DFT results

Mg(pyrazine)[Pt(CN)4] by r²SCAN-D4 -> SO2 binding energy (BE) 67.7 kJ/mol, CO2 binding energy (BE) 40.6 kJ/mol, maximum free sphere diameter Df 4.1 Å, pore volume fraction 53.4 %